Crystal; Space group; Method; Result
orthorhombic Ni2TiB4; Immm; DFT-r2SCAN; "electrons per atom (filled shells, Ti 3d) 2.9; band centre from the Fermi level (filled shells, Ti 3d) -3.34 eV; electrons per atom (filled shells, Ni 3d) 8.7; band centre from the Fermi level (filled shells, Ni 3d) -2.91 eV; electrons per atom (filled shells, B 2p) 2.7; band centre from the Fermi level (filled shells, B 2p) -5.43 eV"
trigonal ZrFe2Ba3O8; P-3m1; r2SCAN+U; "electrons per atom (filled shells, Ba 5p) 5.9; band centre from the valence band top (filled shells, Ba 5p) -11.06 eV; electrons per atom (filled shells, Fe 3d) 5.8; band centre from the valence band top (filled shells, Fe 3d) -4.77 eV; electrons per atom (filled shells, Zr 4d) 1.9; band centre from the valence band top (filled shells, Zr 4d) -3.31 eV"
orthorhombic C2H7N4NaO2; Pnma; r2SCAN+rVV10; "electrons per atom (filled shells, H 1s) 0.5; band centre from the valence band top (filled shells, H 1s) -4.91 eV"
orthorhombic InAuAg4; Cmmm; DFT-r2SCAN; "electrons per atom (filled shells, In 5p) 2.5; band centre from the Fermi level (filled shells, In 5p) -3.73 eV"